Computed values

Crystal  Space group  Case  Theory  Remark  Result
aqueous scission of the zirconium–oxygen bond in Zr(OH)2F-OZr(OH)3 (a molecular model for ZrO2) by HF in the presence of H3O⁺  -  reactants plus 3 explicit H2O, preformed etchant complex conc. 1 M, incoming group attaches to the metal first  ωB97M-V/SMD//B3LYP-D4  this method missed its lab check; includes the metal's uptake of water; the metal may hold too few waters; forms with a further bridge, which can be much lower, were left out  relative Gibbs energy of TS4 (Zr-O bond breaking, 25 °C, separated reactants set to zero) -124.7 kJ/mol; Gibbs free energy change from the separated reactants to the product complex at 25 °C -145.3 kJ/mol
oxygen vacancy near the a-Al2O3/a-InGa3Zn2O8 interface  -  a-Al2O3 side, 3.1 Å from interface 2, site with 3 Al nearest neighbors  HSE06  one site in one model  total spin magnetisation in charge state 0 0.00 μ_B; minimum aluminum–aluminum separation across the vacancy in the 0 charge state 2.60 angstrom
a-InGaZnO (In:Ga:Zn = 1:1:4)  -  O atom (bonded to 3 Zn; to 4 Zn without the defect; 1.61 Å from the defect) at an O vacancy holding one H (charge +1; as H on metal; the missing O was bonded to 4 Zn; nearest metals Zn at 2.1 Å, Zn at 2.3 Å, Zn at 2.4 Å, Zn at 2.6 Å and Zn at 3.3 Å)  r2SCAN  such values missed their lab check; a learned potential made the glass; includes a lasting rearrangement of the glass  ¹⁷O quadrupolar coupling constant C_Q 4.43 MHz; η (EFG) 0.44
zinc blende boron monophosphide  -  germanium substitutional on boron (Ge_B), charge state +1  r2SCAN  -  direction-independent on-site spring constant k of germanium 23.3 eV/Å²
a 5-atom Zn cluster on Ru(0001)  -  lowest form found, unreacted with the surface  PBEsol  the same calculation in r2SCAN+rVV10 missed its lab check; a larger cell may hold a lower, longer shape  per-atom dissociation energy of the supported cluster into isolated adatoms 0.11 eV; detachment energy of one atom to an isolated adatom 0.30 eV; energy per metal atom referenced to the bulk phase of the metal -0.50 eV; binding energy per atom relative to free atoms (positive = bound) 2.08 eV; fragmentation energy, N → 3 + 2 atoms, both fragments adsorbed 0.36 eV
metallic rhodium  No. 225  pulled along [100] under a steady isostatic pressure of 8 GPa, otherwise free to deform, stress and strain zeroed after pressurization  PBEsol  past the first instability in r2SCAN  true stress σ at a tensile strain of 27.5% 45.7 GPa; true stress σ at a tensile strain of 30% 46.4 GPa; true stress σ at a tensile strain of 32.5% 46.7 GPa; true stress σ at a tensile strain of 35% 46.6 GPa; true stress σ at a tensile strain of 37.5% 46.2 GPa; true stress σ at a tensile strain of 40% 45.5 GPa
aqueous Si–O bond cleavage by H2O, assisted by H3PO4, in the low-k organosilicate model cluster Si(CH3)3-OSiH3  -  adduct-free direct pathway, 1 M etchant, 3 added explicit waters  LC-ωPBE-D3(BJ)/SMD//B3LYP-D4  this method missed its lab check  Gibbs free energy of activation ΔG‡ at 25 °C for the greatest climb from the reactants or any previously reached minimum 100.4 kJ/mol; per-bond log10 TST rate (rate in s⁻¹) for 1 M etchant at T = 25 °C -4.8
InGaZnO4 (amorphous, low density, 5.53 g/cm³)  -  Zn atom (bonded to 4 O; 2.66 Å from the defect) at interstitial H (charge +1; as a hydroxyl; nearest metals In at 2.5 Å, Zn at 2.6 Å, In at 2.6 Å, Zn at 2.7 Å and Ga at 2.9 Å)  r2SCAN  not checked against measurements; a learned potential made the glass; includes a lasting rearrangement of the glass; without the cell's charged background, about 0.2 eV higher per unit of positive charge; with the core hole its sign may differ  initial-state Zn 1s core-level shift (CLS) from the mean Zn binding energy in the defect-free film 0.05 eV; initial-state zinc 1s core-electron binding energy minus that of the same atom without the defect -0.21 eV
aqueous [Hf(C2H3O2)(OH)(H2O)4]²⁺  -  pentagonal bipyramidal, singlet, ligand bound by 2 carboxyl O; ligand, in any protonation state: acetate  ωB97M-V/SMD//B3LYP-D4 with no outer waters  -  intrinsic atomic orbital (IAO) charge of the Hf atom 1.80 e; intrinsic atomic orbital charge on the acetate ligand -0.44 e; average IAO charge per water ligand 0.24 e; intrinsic atomic orbital (IAO) charge of the hydroxo ligand -0.31 e; charge of the most positive hydrogen atom in the intrinsic atomic orbital basis 0.454 e
decomposition SiCl3CH2CHCH2* → SiCl2CH2CHCH2* + Cl* over Si-terminated IrSi(011), indexed with b < a < c  -  -  rev-vdW-DF2  not checked against measurements  surface reaction energy ΔE, each adsorbate in its own cell -1.56 eV
OH-terminated α-cristobalite SiO2(101), 4.9 single SiOH/nm²  -  reaction O-TaCl4* + H2O → O-TaCl3(OH)* + HCl (co-reactant's ligand exchange; following O-H* + TaCl5 → O-TaCl4* + HCl; the grafted Ta is bonded to one O and one OH of the surface), cell cross-section 1.63 nm² parallel to the surface  r2SCAN+rVV10  -  lower bound on the imaginary frequency of the transition state 46 cm⁻¹
gallium(III) arsenide  No. 216  primary As recoil, E_PKA = 22.6 eV, one run, T = 0 K, 144 atoms, CN = 4 (Ga), initial velocity along [-0.2 -1 -0.57], 29° off the PKA→bonded neighbor vector, impact parameter b = 1.2 Å to Ga 2.1 Å ahead  r2SCAN molecular dynamics  -  recoil atom kinetic energy after 679.65 fs 0.07 eV; recoil atom kinetic energy after 1012.28 fs 0.39 eV